First-principles data

MoO4Zr [I4_1/amd, tetragonal] | r²SCAN+U | calculated density 6.60 g/cc | decomposition energy (negative if stable) 46 meV/atom
BaGeBi2 [I-42d], (101) surface | r²SCAN+rVV10 | surface energy σ 0.42 J m⁻²
MnO6Y3 [Ibca, orthorhombic] | r²SCAN+U | calculated density 4.98 g/cc | decomposition energy (negative if stable) 81 meV/atom
AlB2-type HfB2 [P6/mmm] | DFT (r2SCAN) | modulus of elasticity in shear 252 GPa | elastic modulus (E) 570 GPa [lab value: shear modulus = 228 GPa, Young's modulus = 500 GPa (AlB2 type)]
Mn4TaTi [P6_3mc, hexagonal] | DFT-PBEsol | calculated density 10.00 g/cc | decomposition energy (negative if stable) -1 meV/atom | N(EF) 1.60 per eV per atom
Co4Fe3Zn [P4/mbm, tetragonal] | DFT (r2SCAN) | E_form -0.15 eV per atom
AgF3Ge [Pnma, orthorhombic] | DFT (r2SCAN) | E_form -1.92 eV per atom
Au4Bi2S [P2_1/m, monoclinic] | r²SCAN+rVV10 | E_form 0.01 eV per atom
HgNb2O6 [Pbcn, orthorhombic] | DFT (r2SCAN) | modulus of elasticity in shear 38 GPa | elastic modulus (E) 103 GPa
As4PtSi2 [P-3, trigonal] | r²SCAN+rVV10 | theoretical minimum direct energy gap 1.19 eV
AlCu3O6 [C2/m, monoclinic] | DFT (r2SCAN) | E_form -1.24 eV per atom
ZrTa5C2 [P4mm] | DFT (r2SCAN) | cell volume per atom 15.3 Å³/atom
SrFe4O7 [P63/m] | r²SCAN+U | theoretical minimum direct energy gap 2.42 eV
AlNO2Si (010) [Cc, monoclinic] | DFT (r2SCAN) | surface energy σ 1.54 J m⁻²
AgSbTe3 [P-1, triclinic] | r²SCAN+rVV10 | theoretical band-gap energy 0.00 eV
Ni2SiTe4 [Pm, monoclinic] | r²SCAN+rVV10 | largest local moment 0.21 μB | magnetic polarization J 0.00 T | modulus of the electron spin polarization P(EF) 0.00 %
COTeTh2 [Cccm, orthorhombic] | hybrid DFT (HSE06) | theoretical minimum direct energy gap 1.48 eV
BiHgLiSnSr2 (10-12) [P3m1, trigonal] | DFT (r2SCAN) | surface energy σ 0.63 J m⁻²
Mn2O8Si3 [P-1, triclinic] | DFT (r2SCAN) | calculated density 3.11 g/cc | decomposition energy (negative if stable) 53 meV/atom | atomization energy per atom 5.97 eV per atom
ZrMoO5 [P212121] | r²SCAN+rVV10 | calculated density 4.86 g/cc | decomposition energy (negative if stable) 76 meV/atom | atomization energy per atom 6.50 eV per atom
Fe2MoO6 [Cc, monoclinic] | r²SCAN+U | bulk modulus K 110 GPa
CoO7Ta2 [P-1, triclinic] | r²SCAN+U+rVV10 | theoretical minimum direct energy gap 0.35 eV
TiCu2Au [Pmmn] | DFT (r2SCAN) | cell volume per atom 14.0 Å³/atom
Al3Pt2V [P-3m1, trigonal] | DFT (r2SCAN) (remark: the magnetic order is undecided) | magnetization M 0.00 μB/atom